Calculated properties

Compound; Space group; Functional; Result
RbLuHfO4; Pmmn; HSEsol; calculated energy band gap 5.4 eV
rubidium gallium bromide (RbGaBr4); No. 88; HSE06; calculated direct gap E_g^dir 4.50 eV